monoclinic AlInGa4P4As2 (space group Cm) by DFT-r2SCAN (remark: doubtful: it includes the strain energy of another functional's geometry) => energy of mixing from InGa2P2As and AlGa2P2As in the Imm2 structure 3.669 meV/atom